Q: What does r²SCAN give for Al2GeY2 (Cmcm, No. 63)?
A: The volume is 22.4 Å³/atom.

Q: What does r²SCAN+rVV10 give for chlorotrifluoromethane (CClF3) (Cmc2_1, No. 36)?
A: The volume is 15.2 Å³/atom.

Q: What does r²SCAN give for Ni12PtGe3 (P4/mmm)?
A: The volume is 11.3 Å³/atom.

Task: estimate the r²SCAN result for Au6Ba14Ir3 (P3m1, No. 156).
Answer: volume 38.7 Å³/atom

Task: estimate the r²SCAN result for CuNiRhTa (I-4m2, No. 119).
Answer: volume 13.2 Å³/atom

Task: estimate the r²SCAN result for LaRhPt2Ga4 (R-3m).
Answer: volume 17.8 Å³/atom

Task: estimate the r²SCAN result for AuCNbTa (R3m, No. 160).
Answer: volume 14.8 Å³/atom

Task: estimate the r²SCAN result for Au3RhSr6 (P2_1/c, No. 14).
Answer: volume 34.3 Å³/atom

Q: What does r²SCAN give for B2Ca3N4 (Immm, No. 71)?
A: The volume is 13.6 Å³/atom.

Q: What does r²SCAN+rVV10 give for As2Hg (C2/m, No. 12)?
A: The volume is 26.6 Å³/atom.

Q: What does r²SCAN give for Bi2Li3S6Sc (C2/m, No. 12)?
A: The volume is 20.4 Å³/atom.

Q: What does r²SCAN give for AuGa2PtSr (P4/nmm, No. 129)?
A: The volume is 20.6 Å³/atom.

Task: estimate the r²SCAN result for CuKSe3Ti (P2_1/m, No. 11).
Answer: volume 23.4 Å³/atom

Q: What does r²SCAN give for TiV6Al2 (C2/m)?
A: The volume is 14.6 Å³/atom.

Q: What does r²SCAN give for Ag4FS2 (Cmcm, No. 63)?
A: The volume is 17.8 Å³/atom.

Task: estimate the r²SCAN+rVV10 result for AgEuTe3Y (Cmcm, No. 63).
Answer: volume 29.8 Å³/atom